Crystal & Symmetry & Theory & Theoretical band gap [eV] \\
\hline
Fr2(NO2)(NO3) & Ima2, orthorhombic & HSE06 hybrid DFT & 4.2 \\
HfPd3Pt4 & Immm & r2SCAN meta-GGA & 0.0 \\
LiAg2LaCl6 & R3 & HSE06 hybrid DFT & 4.3 \\
Rb2Li3GaS4 & Ibam, orthorhombic & HSE06 hybrid DFT & 4.2 \\
RbCrTe2 & P-3m1, trigonal & HSE06 hybrid DFT & 0.9 \\
Gd2VZnAs2O2 & P-4m2, tetragonal & HSE06 hybrid DFT & 0.0 \\
Zr2CuZn6 & P-3m1, trigonal & r2SCAN meta-GGA & 0.0 \\
AcMnGeO5 & C2/c & HSE06 hybrid DFT & 3.6 \\
Ra2Ca2Sb2O & I4/mmm, tetragonal & HSE06 hybrid DFT & 1.0 \\
Y2PtGa2 & C2/m & r2SCAN meta-GGA & 0.0 \\
Rb2U3SnS8 & R3m, rhombohedral & HSE06 hybrid DFT & 2.1 \\
FeGeSbO6 & P42nm, tetragonal & GW (G₀W₀@r2SCAN) & 3.4 \\